Computed values

| compound | symmetry | system | functional | remark | result |
|---|---|---|---|---|---|
| Sc6Ru3Ir2 | Immm | - | r2SCAN meta-GGA | - | V/N 18 Å³ per atom |
| Ca2MgCu3Sn4 | C222 | Hf atom occupying a Ca lattice site, site fraction 1/6 | GGA-PBEsol | - | mean density of states in a window of roughly ±0.4 eV centred on EF 0.338 states/eV per atom |
| Hg2STe | I-42d | (110) surface, 4.4 Å film | r2SCAN meta-GGA | - | ⟨dNN⟩ 2.559 Å; slab thickness between the outermost nuclei 3.069 Å; smallest interatomic separation 2.475 Å |
| BaLaCuO4 | I4mm | neutral O monovacancy (next to 1 Cu and 1 La), supercell size: 35 atoms, reference: pure elements | GGA-PBEsol | - | ΔEf 2.3 eV |
| IrBiSb | P-1 | neutral Bi on the Sb site, supercell size: 36 atoms, reference: pure elements | MACE-MPA-0 (machine-learned potential) | - | ΔEf 0.6 eV |
| TiTaMoIr(110) | F-43m | thickness t = 4.4 Å | GGA-PBEsol | - | specific surface energy 2.8 J/m2 |
| Ca2CdI6 | P-31m | - | r2SCAN+D3(BJ) | - | V/N 39 Å³ per atom |
| NaLiB12C2 | Pm | - | r2SCAN meta-GGA | - | V/N 8 Å³ per atom |
| Rh2Co5 | R-3m | (11-20) surface, 3.8 Å film | r2SCAN meta-GGA | - | net magnetization 1.7 Bohr magnetons per atom |
| Au4In2SnSb(100) | I4/mmm | thickness t = 8.4 Å | MACE-MPA-0 (machine-learned potential) | - | specific surface energy 0.3 J/m2 |
| HfB12 | Fm-3m | Ga atom occupying a B lattice site, 8.33% Ga substitution | HSEsol | - | mean density of states in a window of roughly ±0.4 eV centred on EF 0.102 states/eV per atom |
| Zr2MoGe6 | C222 | - | HSE06 hybrid DFT | doubtful: it includes the strain energy of another functional's geometry | formation enthalpy -0.4 eV/atom |
| CsMg2Zn2As3 | P-4m2 | Sr atom occupying a Cs lattice site, site fraction 1/4 | r2SCAN meta-GGA | - | energy of substitution 0.6 eV |
| gamma-Ni2SiO4 | - | C atom occupying an O lattice site, 3.12% C substitution | r2SCAN meta-GGA | - | calculated widest band gap in the vicinity of the Fermi level 1.260 eV; calculated energy gap between occupied and unoccupied states 1.260 eV |
| Fr4OCl2(100) | I4/mmm | thickness t = 14.5 Å | GGA-PBEsol | - | ionisation energy 2.2 eV |
| IrRhZn4Si2 | - | (11-20) film, ≈8 Å thick, Ir → Pt substitution at the outermost Ir sites | vdW-DF-C09 | - | work function Φ 4.5 eV |
| Zr6CI12 | R-3 | - | SCAN0 | - | calculated energy gap between occupied and unoccupied states 1.493 eV |
| MgGaSnN3 | Cc | neutral Sn monovacancy, 36-atom host supercell | HSE06 hybrid DFT | - | calculated energy gap between occupied and unoccupied states 1.085 eV; net μ_spin per cell 4 μB; largest on-site spin moment 0.697 μB |
| SnGe5C2 | Cm | Si substituting for C (next to 2 Ge and 2 Sn), 1 in 8 | DFT-LDA | doubtful: it includes the strain energy of another functional's geometry | energy of substitution -0.8 eV |
| In8P7As | Pmmm | neutral interstitial Li atom, 32-atom host supercell | r2SCAN meta-GGA | - | mean density of states in a window of roughly ±0.4 eV centred on EF 0.387 states/eV per atom |
| MoPt2 | - | (001) film, film thickness ~12 Å | r2SCAN meta-GGA | - | mean density of states in a window of roughly ±0.2 eV centred on EF 0.813 states/eV per atom |
| TiMoCu(100) | P4/nmm | thickness t = 6.2 Å | HSE06 hybrid DFT | - | work function Φ 3.6 eV |
| KAgO2 | Pmmm | neutral K monovacancy, 32-atom host supercell | HSE06 hybrid DFT | doubtful: a hybrid seldom loses a moment, so this one has probably kept a false state from its start | calculated widest band gap in the vicinity of the Fermi level 2.186 eV; calculated energy gap between occupied and unoccupied states 0.000 eV; net μ_spin per cell 0.000 μB; largest on-site spin moment 0.000 μB |
| δ-Pd2Al3(10-10) | P-3m1 | thickness t = 18.2 Å | HSE06 hybrid DFT | - | calculated band gap 0.0 eV |